Calculated properties

Compound	Symmetry	System	Theory	Remark	Result
Ru2 Ta1 Ti1	P4/mmm, tetragonal	(110) face, 8.7 Å thick layer	PBEsol	-	WF 4.66 eV
Al1 Mn2 Zn1	P4/mmm, tetragonal	-	PBE	doubtful: it includes the strain energy of another functional's geometry	formation energy -0.12 eV per atom
Al4 Ga1 In1 P6	C222, orthorhombic	-	HSE06	-	theoretical bandgap energy 2.29 eV
Eu1 O1	-	(110)-oriented slab, thickness t ≈ 9 Å	PBEsol	-	WF 2.37 eV
δ′-Ti2N	-	(001) face, 8.8 Å thick layer	PBE	-	WF 3.54 eV
cubic Ti3Sb	-	In dopant on a Sb site (In_Sb), 1 of 8 replaced	MACE-MPA-0 (machine-learned potential)	-	energy of substitution 1.11 eV
Cl3 I5 In8	-	two-dimensional crystal	PBE	doubtful	E_vac − E_VBM 4.63 eV
Ge1 Se6 Sn2	C2/m, monoclinic	-	r2SCAN+D3(BJ)	-	lattice parameter along the a axis 14.01 Å; cell parameter along the b axis 3.752 Å; c 9.003 Å; theoretical density 5.727 g/cm³; mean NN distance 2.631 Å; lattice angle β of the conventional cell 106.2 °
Cr1 O3 Sb1	R32, rhombohedral	-	PBE+U	-	maximum local spin moment 3.006 μB
Ca2Si3C	R32	-	PBE	-	D(E) averaged from about 0.4 eV below to about 0.4 eV above EF 0.297 states/eV per atom
Bi4S3Te3	Cm	sheet, 1 layer	optB86b-vdW	doubtful	EA 4.44 eV
Al2 In1 N3	P3m1, trigonal	neutral Al vacancy (V_Al) (site 4 of 4), 36 atoms per supercell, pure elements as reference	PBE	doubtful: it includes the strain energy of another functional's geometry	formation enthalpy 8.34 eV
MnBiSbTe4	R3m	sheet, 1 layer	SCAN	-	E_vac − E_VBM 4.65 eV
InGaN2	P3m1	-	PET-MAD-S 1.6 (machine-learned potential)	-	formation energy -0.32 eV per atom
Co1 Hf1 Ni1 Si2	C2/m, monoclinic	neutral Hf vacancy (V_Hf), 30 atoms per supercell, pure elements as reference	SevenNet-0 (machine-learned potential)	-	formation enthalpy 3.36 eV
GeSnO4	Cmmm	(100) surface, 6.5 Å film	PBE	-	EA 7.06 eV
Au2Ag7In3	Amm2	-	r²SCAN	-	D(E) averaged from about 0.4 eV below to about 0.4 eV above EF 0.238 states/eV per atom
SrSnP	-	(100) film, about 9 Å thick (on the ordered crystal's own axes), with Sb for the outermost Sn	PBE+D3(BJ)	-	D(E) averaged from about 0.2 eV below to about 0.2 eV above EF 0.453 states/eV per atom
Ga2 S1 Se1	-	two-dimensional crystal	PBEsol	doubtful	E_vac − E_VBM 6.17 eV
Ge1 Hf1 O4	I-4m2, tetragonal	(100) face, 7.7 Å thick layer	PBE	-	theoretical minimum direct band gap 2.997 eV
Sn3Ge3SeS2Te3	Cm	(010) surface, 18.6 Å film	HSE06@PBE	-	theoretical bandgap energy 0.78 eV
In2 Te5	Cmc21, orthorhombic	-	r2SCAN+D4	-	theoretical minimum direct band gap 1.170 eV
Co2 Si2 Zr1	I4/mmm, tetragonal	Fe dopant on a Co site (Fe_Co), 25% Fe doping	PBEsol	-	D(E) averaged from about 0.4 eV below to about 0.4 eV above EF 0.613 states/eV per atom
Ge7 Si3	Cm, monoclinic	B dopant on a Si site (B_Si) (site 2 of 3), 1 of 9 replaced	PET-OMat-S (machine-learned potential)	-	energy of substitution 0.83 eV
Cu5 Ni2	C2/m, monoclinic	-	PET-OMat-S (machine-learned potential)	-	incompressibility 162 GPa
C2 Ge1 Si2 Sn1	P3m1, trigonal	B dopant on a C site (B_C) (site 1 of 4), 1 of 12 replaced	LDA	-	D(E) averaged from about 0.4 eV below to about 0.4 eV above EF 0.095 states/eV per atom
Ca1 Cd2 Sb2	P-3m1, trigonal	-	HSE06@PBE	doubtful: the step to a band edge, which was taken from another method's bands, may not hold here	theoretical minimum direct band gap 0.649 eV
Ba2 O6 Pb1 Sn1	I4/m, tetragonal	(100) face, 8.9 Å thick layer	PBE0@PBE	doubtful: differences from other cells or methods may come from unequal k-meshes, smearings or other settings	theoretical bandgap energy 2.47 eV
As1 Nb3 P3 Ta1	Pmm2, orthorhombic	-	PBEsol	-	lattice parameter along the a axis 3.333 Å; cell parameter along the b axis 3.358 Å; c 11.37 Å
delafossite AgInO2	-	(11-20) face, 9.8 Å thick layer	PET-OMat-S (machine-learned potential)	-	surface energy 0.80 J/m2
BaSnS2	P21/c	Sr substituting for Ba, 1 in 8	PBE+D3(BJ)	doubtful: it includes the strain energy of another functional's geometry	energy of substitution 0.04 eV
Al2 Ga2 N3 P1	Fmm2, orthorhombic	(110) face, 4.8 Å thick layer	HSE06@PBE	-	EA 3.47 eV